## NbPtCu (P-6m2)
r2SCAN meta-GGA results
wavelength (dip in reflectance): 570 nm
reflectance (dip in reflectance): 47 %